Computed values

| Compound | Symmetry | System | Method | Remark | Result |
|---|---|---|---|---|---|
| Cu$_3$In | P6$_3$/mmc | - | DFT-PBEsol | - | reflectance at 589 nm 70.43 %; refractive index at 589 nm 0.788; extinction coefficient at 589 nm 2.731; refractive index at 193 nm 1.063; extinction coefficient at 193 nm 1.864 |
| Ca$_3$PSb$_2$ | P6$_3$ | - | BEEF-vdW | - | reflectance at 589 nm 39.00 %; refractive index at 589 nm 3.991; extinction coefficient at 589 nm 1.124; refractive index at 193 nm 1.188; extinction coefficient at 193 nm 2.037 |
| BaNbO$_6$SrTa | F$\bar{4}$3m | - | r²SCAN+rVV10 | - | reflectance at 589 nm 27.28 %; refractive index at 589 nm 0.481; extinction coefficient at 589 nm 0.673; refractive index at 193 nm 2.534; extinction coefficient at 193 nm 0.997 |
| HfN$_2$Ti | I4$_1$/amd | neutral V$_{\mathrm{N}}$ center, supercell size: 32 atoms | DFT (r2SCAN) | - | reflectance at 589 nm 72.86 %; refractive index at 589 nm 0.916; extinction coefficient at 589 nm 3.135; refractive index at 193 nm 2.304; extinction coefficient at 193 nm 1.487 |
| Au$_6$In | R$\bar{3}$ | - | DFT-PBEsol | - | reflectance at 589 nm 62.22 %; refractive index at 589 nm 1.194; extinction coefficient at 589 nm 2.797; refractive index at 193 nm 1.754; extinction coefficient at 193 nm 1.738 |
| Nb4SeS11 | Pm | - | r²SCAN+D3(BJ) | - | reflectance at 589 nm 42.02 %; refractive index at 589 nm 4.330; extinction coefficient at 589 nm 1.210; refractive index at 193 nm 1.652; extinction coefficient at 193 nm 2.327 |
| BMg$_2$N$_3$Zn | I4/mmm | - | DFT-PBEsol | - | reflectance at 589 nm 18.55 %; refractive index at 589 nm 2.506; extinction coefficient at 589 nm 0.122; refractive index at 193 nm 2.361; extinction coefficient at 193 nm 0.931 |
| 3R-silver aluminum oxide | - | Te$_{\mathrm{Ag}}$ center, with 25% tellurium | DFT-PBEsol | - | reflectance at 589 nm 24.48 %; refractive index at 589 nm 2.938; extinction coefficient at 589 nm 0.229; refractive index at 193 nm 1.492; extinction coefficient at 193 nm 1.062 |
| La$_2$MgPt$_2$ | P4/mbm | - | DFT (r2SCAN) | - | reflectance at 589 nm 48.57 %; refractive index at 589 nm 2.127; extinction coefficient at 589 nm 2.601; refractive index at 193 nm 1.163; extinction coefficient at 193 nm 2.104 |
| SrRuO$_3$ (SRO) | Imma | - | DFT-PBEsol | doubtful: two programs disagree under PBEsol | reflectance at 589 nm 15.17 %; extinction coefficient at 589 nm 0.787 |
| AlAs$_3$Ga$_3$Sb | Cm | - | GAM | - | reflectance at 589 nm 43.03 %; refractive index at 589 nm 4.166; extinction coefficient at 589 nm 1.601; refractive index at 193 nm 0.890; extinction coefficient at 193 nm 2.301 |
| BiGaIn$_6$ | P4/mmm | - | DFT (r2SCAN) | - | reflectance at 589 nm 85.54 %; refractive index at 589 nm 1.536; extinction coefficient at 589 nm 6.005; refractive index at 193 nm 0.152; extinction coefficient at 193 nm 1.968 |
| alpha-cristobalite silicon dioxide | - | neutral Si$_{\mathrm{i}}$ center, supercell size: 24 atoms | DFT (r2SCAN) | - | reflectance at 589 nm 4.862 %; refractive index at 589 nm 1.566; extinction coefficient at 589 nm 0.014; refractive index at 193 nm 1.721; extinction coefficient at 193 nm 0.183 |
| BaSrOsRhO6 | R3 | - | DFT-PBEsol | - | reflectance at 589 nm 44.56 %; refractive index at 589 nm 1.136; extinction coefficient at 589 nm 1.906; refractive index at 193 nm 1.796; extinction coefficient at 193 nm 1.068 |
| Pt2Ni3GeSi3 | Amm2 | - | DFT (r2SCAN) | - | reflectance at 589 nm 56.42 %; refractive index at 589 nm 3.045; extinction coefficient at 589 nm 3.404; refractive index at 193 nm 1.897; extinction coefficient at 193 nm 2.287 |
| TaMoCN | P-3m1 | neutral O interstitial, 32-atom cell | MVS | - | reflectance at 589 nm 55.40 %; refractive index at 589 nm 3.393; extinction coefficient at 589 nm 3.336; refractive index at 193 nm 2.195; extinction coefficient at 193 nm 1.907 |